Simulation summary

1. TaHf4N4 (I4/m): r2SCAN calculated bandgap 0.00 eV
2. ZrCdBa2O5 (Ima2): r2SCAN mass density 6.09 g/cc, signed distance to the hull of all other phases (positive above) 51 meV per atom, atomisation energy per atom 5.64 eV atom⁻¹
3. HgSCl (P-3m1): r2SCAN+rVV10 mass density 5.19 g/cc, signed distance to the hull of all other phases (positive above) 322 meV per atom, atomisation energy per atom 1.93 eV atom⁻¹
4. half-Heusler SnInLi (F-43m): r2SCAN calculated bandgap 0.00 eV
5. ScCo7Ga16 (C2/m): r2SCAN E_f -0.17 eV atom⁻¹
6. ScGeTe3 (R-3): r2SCAN+D4 bulk modulus 24 GPa
7. PtBe7Zn24Te32 (C2): HSEsol signed distance to the hull of all other phases (positive above) 48 meV per atom
8. CuRh3 (111) surface (I4/mmm): r2SCAN γ_surf 2.30 J m-2
9. MoWO6 (P21): r2SCAN+U mass density 5.90 g/cc
10. ScSrC3 (C2/m): r2SCAN+rVV10 bulk modulus 64 GPa
11. Ti4Al2C3 (P-3m1), (0001) surface: r2SCAN WF 4.29 eV
12. IrOs3Y2 (R-3m): r2SCAN net magnetic moment μ 0.00 μ_B/atom
13. lanthanum dialuminide (LaAl2) (P6/mmm): r2SCAN E_f -0.51 eV atom⁻¹; vs experimental value: LaAl2 (Fd-3m): formation enthalpy -150.7 kJ/mol
14. CdCu2GeTe2Se2 (C2): r2SCAN+rVV10 calculated bandgap 0.18 eV
15. Bi2C3N6 (R-3c): r2SCAN net magnetic moment μ 0.00 μ_B/atom
16. iron digermanide (FeGe2) (I4/mcm): r2SCAN net magnetic moment μ 0.00 μ_B/atom
17. In2Sc2CuNa3S8 (205) surface (P2/m): r2SCAN+rVV10 γ_surf 0.53 J m-2
18. Pb7Pt3 (Im-3m): r2SCAN E_f -0.16 eV atom⁻¹
19. Pd2HgTe6 (R-3): r2SCAN+rVV10 mass density 8.43 g/cc, atomisation energy per atom 2.97 eV atom⁻¹, electronic density of states at the Fermi level N(EF) 0.412 per eV per atom
20. SnMg2Se3 (C2/c), H interstitial: r2SCAN, against HSE06's band edges donor CTL below the CB minimum 0.98 eV, acceptor ionization energy 0.18 eV, trap depth of the deepest defect level, relative to the nearest band edge 0.18 eV, formation energy of H_i⁺ at the VBM 1.92 eV
21. Ni4GeP (Pnma): r2SCAN net magnetic moment μ 0.00 μ_B/atom
22. Sb5O6Cl3 (R-3): HSE06 net magnetic moment μ 0.00 μ_B/atom
23. Ga2Pd2Ca (I4/mmm): PBEsol calculated bandgap 0.00 eV
24. Cu3TmI3Cl3 (P-31m): r2SCAN (remark: 4f moments left out) net magnetic moment μ 0.00 μ_B/atom